DFT results

Calculations on Ti9W2O24 [P21, No. 4] with r2SCAN+U yield a bulk modulus of 168 GPa.

Calculations on CuBe2P2N5 [Cmc21, No. 36] with r2SCAN+rVV10 yield a bulk modulus of 231 GPa.

With DFT (r2SCAN), we obtain for Hf2Si2SbSe [P4/nmm, No. 129] a bulk modulus of 120 GPa.

Calculations on MnZn15Ge16SbAs24P7 [P1, No. 1] with DFT (r2SCAN) yield a bulk modulus of 71 GPa.

Calculations on Zr4BN [Imma, No. 74] with DFT (PBEsol) yield a bulk modulus of 127 GPa.

With DFT (r2SCAN), we obtain for Ca9In3O2 [C2/m] a bulk modulus of 41 GPa.

With r2SCAN+U+rVV10, we obtain for Ba2NiF6 [P-3m1, No. 164] a bulk modulus of 86 GPa.

Calculations on Y2WO6 [P2/c, No. 13] with DFT (r2SCAN) yield a bulk modulus of 165 GPa.

Calculations on Ga3AsSe3 [Pmm2] with r2SCAN+rVV10 yield a bulk modulus of 47 GPa.

With DFT (r2SCAN), we obtain for CaY4Bi5 [I4/m, No. 87] a bulk modulus of 53 GPa.

Calculations on RbKHfO2(O2) [P21/c, No. 14] with DFT (r2SCAN) yield a bulk modulus of 45 GPa.

With r2SCAN+U, we obtain for CuVO3 [C2/c] a bulk modulus of 34 GPa.

With DFT (r2SCAN), we obtain for MnRh3IrGa3 [Fd-3m, No. 227] a bulk modulus of 215 GPa.

With DFT (r2SCAN), we obtain for Ni6In4SnBi3 [R3m, No. 160] a bulk modulus of 50 GPa.

Calculations on Ca3N2 [C2/m] with DFT (r2SCAN) yield a bulk modulus of 59 GPa.

With r2SCAN+D4, we obtain for GaGeH3CO3 [P-31c, No. 163] a bulk modulus of 32 GPa.

Calculations on Zn7HfTaO4N5 [Cc, No. 9] with DFT (r2SCAN) yield a bulk modulus of 137 GPa.

With DFT (r2SCAN), we obtain for Al2TiN2 [P-6m2] a bulk modulus of 176 GPa.

With DFT (r2SCAN), we obtain for Hf5Ti2N8 [Cmmm, No. 65] a bulk modulus of 244 GPa.

With r2SCAN+rVV10, we obtain for TcGaAl [P3212] a bulk modulus of 181 GPa.

With DFT (r2SCAN), we obtain for L12 ThRh3 a bulk modulus of 184 GPa.

Calculations on ZnGa2GeAs4 [I-42m, No. 121] with r2SCAN+rVV10 yield a bulk modulus of 74 GPa.

With DFT (r2SCAN), we obtain for W4ReSi10 [I4/m] a bulk modulus of 236 GPa.

With DFT (r2SCAN), we obtain for CaLaPd2Sb [Imm2, No. 44] a bulk modulus of 80 GPa.